cubic Pt (space group Fm-3m), shear plane (110), shear direction [001], remaining stresses zero
functional: r²SCAN
remark: a lower, probably false magnetic state was set aside
E_strain at shear strain γ = 1.4%: 0.5 meV per atom
E_strain at shear strain γ = 3.5%: 2.9 meV per atom

LiTaO3 (space group R3c), LiNbO3-type structure, in tension along [2-1-10], other stresses relaxed
functional: r²SCAN
E_strain at tensile strain ε = 10%: 55.5 meV per atom
E_strain at tensile strain ε = 12.5%: 76.3 meV per atom
E_strain at tensile strain ε = 15%: 96.8 meV per atom

SiC (space group P63mc), 4H polytype, in uniaxial strain normal to (10-10), lateral lattice held
functional: r²SCAN
E_strain at tensile strain ε = 16.8%: 354.9 meV per atom
E_strain at tensile strain ε = 18%: 396.6 meV per atom
E_strain at tensile strain ε = 19.5%: 445.9 meV per atom
E_strain at tensile strain ε = 21%: 491.8 meV per atom

NiAl (space group Pm-3m), in tension along [100], other stresses relaxed
functional: r²SCAN
E_strain at tensile strain ε = 1%: 0.4 meV per atom
E_strain at tensile strain ε = 2.5%: 2.3 meV per atom
E_strain at tensile strain ε = 5%: 8.3 meV per atom
E_strain at tensile strain ε = 7.5%: 17.4 meV per atom
E_strain at tensile strain ε = 10%: 28.7 meV per atom
E_strain at tensile strain ε = 12.5%: 41.5 meV per atom

cubic Cu (space group Fm-3m), strained along the (110) plane normal, no lateral cell relaxation
functional: r²SCAN
remark: past the first instability in r2SCAN
E_strain at tensile strain ε = 15%: 129.4 meV per atom
E_strain at tensile strain ε = 18%: 171.0 meV per atom
E_strain at tensile strain ε = 21%: 214.8 meV per atom
E_strain at tensile strain ε = 24%: 260.0 meV per atom
E_strain at tensile strain ε = 27%: 306.0 meV per atom
E_strain at tensile strain ε = 30%: 352.7 meV per atom

CaF2 (space group Fm-3m), fluorite-type structure, in shear on (111) along [11-2], other stresses relaxed
functional: r²SCAN
remark: past the first instability in r2SCAN
E_strain at shear strain γ = 28%: 134.9 meV per atom

hexagonal Ti (space group P63/mmc), under uniaxial tension along [0001], all other stress components relaxed
functional: r²SCAN
remark: in r2SCAN the structure is unstable, or nearly so, even before it's strained
E_strain at tensile strain ε = 45%: 786.7 meV per atom
E_strain at tensile strain ε = 47.5%: 845.1 meV per atom
E_strain at tensile strain ε = 50%: 902.7 meV per atom

cubic Ge (space group Fd-3m), (100) biaxial tension, equal in-plane strains, zero out-of-plane normal stress
functional: r²SCAN
strain energy at 0.8% biaxial strain: 1.3 meV per atom
strain energy at 2% biaxial strain: 7.6 meV per atom
strain energy at 4% biaxial strain: 28.9 meV per atom
strain energy at 6% biaxial strain: 61.4 meV per atom
strain energy at 8% biaxial strain: 103.2 meV per atom
strain energy at 10% biaxial strain: 152.5 meV per atom

trigonal SiO2 (space group P3121), α-quartz phase, under uniaxial compressive stress along [10-10]
functional: r²SCAN
E_strain at 0.8% compressive strain: 0.2 meV per atom
E_strain at 2% compressive strain: 1.3 meV per atom
E_strain at 4% compressive strain: 5.3 meV per atom
E_strain at 6% compressive strain: 12.2 meV per atom
E_strain at 8% compressive strain: 22.4 meV per atom
E_strain at 10% compressive strain: 36.2 meV per atom

cubic GaP (space group F-43m), under uniaxial tension along [110], all other stress components relaxed
functional: r²SCAN
E_strain at tensile strain ε = 15%: 155.8 meV per atom
E_strain at tensile strain ε = 17.5%: 200.7 meV per atom
E_strain at tensile strain ε = 20%: 247.8 meV per atom
E_strain at tensile strain ε = 22.5%: 296.3 meV per atom
E_strain at tensile strain ε = 25%: 345.0 meV per atom
E_strain at tensile strain ε = 27.5%: 393.0 meV per atom

InP (space group F-43m), in hydrostatic tension
functional: r²SCAN
deformation energy at mean linear strain εm = 12%: 469.4 meV per atom
deformation energy at mean linear strain εm = 14%: 597.5 meV per atom
deformation energy at mean linear strain εm = 16%: 730.4 meV per atom
deformation energy at mean linear strain εm = 18%: 866.0 meV per atom

AlN (space group P63mc), periodically ordered alloy containing 1 As_N per 8 N lattice sites, B4 parent lattice, cell formula Al8N7As, cell symmetry P3m1, total charge 0, shear plane (10-10), shear direction [-12-10], all other stresses zero
functional: r²SCAN
E_strain at shear strain γ = 1.4%: 0.7 meV per atom
E_strain at shear strain γ = 3.5%: 4.6 meV per atom
E_strain at shear strain γ = 7%: 18.3 meV per atom
E_strain at shear strain γ = 10.5%: 40.0 meV per atom
E_strain at shear strain γ = 14%: 68.4 meV per atom
E_strain at shear strain γ = 15.8%: 84.3 meV per atom

MoSi2 (space group I4/mmm), C11b structure, in tension along [110], other stresses relaxed
functional: r²SCAN
remark: past the first instability in r2SCAN
E_strain at tensile strain ε = 12.5%: 213.2 meV per atom
E_strain at tensile strain ε = 15%: 287.1 meV per atom
E_strain at tensile strain ε = 17.5%: 365.5 meV per atom
E_strain at tensile strain ε = 20%: 446.3 meV per atom
E_strain at tensile strain ε = 22.5%: 527.8 meV per atom
E_strain at tensile strain ε = 25%: 608.6 meV per atom

hexagonal GaN (space group P63mc), wurtzite, uniaxial tension along [2-1-10], all other stress components relaxed
functional: r²SCAN
E_strain at tensile strain ε = 27.5%: 477.0 meV per atom

cubic Ta (space group Im-3m), shear plane (123), shear direction [11-1], remaining stresses zero
functional: r²SCAN
E_strain at shear strain γ = 24.5%: 154.9 meV per atom
E_strain at shear strain γ = 24.9%: 159.7 meV per atom
E_strain at shear strain γ = 25.4%: 164.4 meV per atom
E_strain at shear strain γ = 26.2%: 173.1 meV per atom

tetragonal BaTiO3 (space group P4mm), tetragonal perovskite structure, in shear on (010) along [001], other stresses relaxed
functional: r²SCAN
remark: in r2SCAN the structure is unstable, or nearly so, even before it's strained
E_strain at shear strain γ = 12.2%: 49.4 meV per atom
E_strain at shear strain γ = 14%: 63.4 meV per atom
E_strain at shear strain γ = 14.8%: 69.8 meV per atom
E_strain at shear strain γ = 15.8%: 77.9 meV per atom
E_strain at shear strain γ = 17.5%: 92.5 meV per atom

tetragonal ZrO2 (space group P42/nmc), tetragonal structure, in tension along [001], other stresses relaxed
functional: r²SCAN
E_strain at tensile strain ε = 1%: 1.0 meV per atom
E_strain at tensile strain ε = 2.5%: 5.7 meV per atom

cubic Mo (space group Im-3m), under uniaxial tension along [111], all other stress components relaxed
functional: r²SCAN
E_strain at tensile strain ε = 1%: 1.3 meV per atom
E_strain at tensile strain ε = 2.5%: 7.7 meV per atom
E_strain at tensile strain ε = 5%: 29.2 meV per atom
E_strain at tensile strain ε = 7.5%: 61.8 meV per atom
E_strain at tensile strain ε = 10%: 103.2 meV per atom
E_strain at tensile strain ε = 12.5%: 150.6 meV per atom

GaAs (space group F-43m), periodically ordered alloy containing 1 Be_Ga per 8 Ga lattice sites, charge-neutral Ga7BeAs8 cell with F-43m symmetry, under [111] uniaxial tensile stress, remaining stresses zero
functional: r²SCAN
E_strain at tensile strain ε = 13.1%: 124.6 meV per atom
E_strain at tensile strain ε = 13.7%: 134.5 meV per atom
E_strain at tensile strain ε = 15%: 156.2 meV per atom
E_strain at tensile strain ε = 17.5%: 196.7 meV per atom

Si (space group Fd-3m), ordered alloy with B on 1 of 32 Si sites, neutral Si31B cell of symmetry I-43m, in shear on (111) along [11-2], other stresses relaxed
functional: r²SCAN
E_strain at shear strain γ = 21%: 128.6 meV per atom
E_strain at shear strain γ = 24.5%: 166.9 meV per atom
E_strain at shear strain γ = 28%: 206.4 meV per atom
E_strain at shear strain γ = 31.5%: 248.3 meV per atom
E_strain at shear strain γ = 35%: 290.5 meV per atom

rhombohedral Al2O3 (space group R-3c), α-Al2O3 structure type, biaxial tension, εxx = εyy, σzz = 0, z ⊥ (10-10)
functional: r²SCAN
remark: past the first instability in r2SCAN
strain energy at 9.4% biaxial strain: 206.3 meV per atom
strain energy at 9.8% biaxial strain: 221.5 meV per atom
strain energy at 10% biaxial strain: 229.6 meV per atom
strain energy at 10.2% biaxial strain: 239.2 meV per atom
strain energy at 10.5% biaxial strain: 248.1 meV per atom
strain energy at 11% biaxial strain: 262.6 meV per atom

cubic Pd (space group Fm-3m), under uniaxial tension along [110], all other stress components relaxed
functional: r²SCAN
remark: a lower, probably false magnetic state was set aside; run without spin, though a magnetic state lies lower at the highest stress
E_strain at tensile strain ε = 1%: 0.5 meV per atom
E_strain at tensile strain ε = 2.5%: 2.7 meV per atom
E_strain at tensile strain ε = 3.8%: 5.4 meV per atom
E_strain at tensile strain ε = 4.4%: 6.9 meV per atom
E_strain at tensile strain ε = 5%: 8.4 meV per atom
E_strain at tensile strain ε = 7.5%: 15.1 meV per atom

orthorhombic TiSi2 (space group Fddd), C54 structure, b < a < c, uniaxial strain perpendicular to (100), in-plane lattice parameters fixed
functional: r²SCAN
E_strain at tensile strain ε = 1.2%: 2.0 meV per atom
E_strain at tensile strain ε = 3%: 11.9 meV per atom
E_strain at tensile strain ε = 6%: 43.3 meV per atom
E_strain at tensile strain ε = 9%: 88.6 meV per atom
E_strain at tensile strain ε = 10.5%: 114.9 meV per atom
E_strain at tensile strain ε = 11.2%: 128.5 meV per atom

HfN (space group Fm-3m), in shear on (001) along [110], other stresses relaxed
functional: r²SCAN
E_strain at shear strain γ = 1.4%: 0.9 meV per atom
E_strain at shear strain γ = 3.5%: 5.9 meV per atom
E_strain at shear strain γ = 7%: 23.8 meV per atom
E_strain at shear strain γ = 10.5%: 53.9 meV per atom
E_strain at shear strain γ = 14%: 96.5 meV per atom
E_strain at shear strain γ = 17.5%: 151.3 meV per atom